bilayer with InSe on top of PtS2 by r²SCAN+rVV10 with HSE06 band edges => conduction band step from PtS2 to InSe 0.177 eV
bilayer with MoTeS on top of MoxW1−xTe2 (x = 0.75) by r²SCAN+rVV10 with HSE06 band edges => conduction band step from Mo0.75W0.25Te2 to MoTeS -0.921 eV
bilayer with TeO2 on top of WSeTe by r²SCAN+rVV10 with HSE06 band edges => conduction band step from WSeTe to TeO2 0.198 eV
bilayer with BiI3 on top of SnS by r²SCAN+rVV10 with HSE06 band edges => conduction band step from SnS to BiI3 -1.63 eV
ZrSe2 on BiClTe by r²SCAN+rVV10 with HSE06 band edges => conduction band step from BiClTe to ZrSe2 -0.428 eV
bilayer with WTeSe on top of MoTe2 by r²SCAN+rVV10 with HSE06 band edges => conduction band step from MoTe2 to WTeSe -0.153 eV
bilayer with WSi2N4 on top of HfS2 by r²SCAN+rVV10 with HSE06 band edges => conduction band step from HfS2 to WSi2N4 1.95 eV
bilayer with ZrSe2 on top of MoTe2 by r²SCAN+rVV10 with HSE06 band edges => conduction band step from MoTe2 to ZrSe2 -1.06 eV